Simulation summary

ZnAg2SiS2Se2 (Fmm2) was studied in PET-OMat-S (machine-learned potential), where its lowest zone-center optical phonon frequency (negative if imaginary) equals 41.37 cm-1.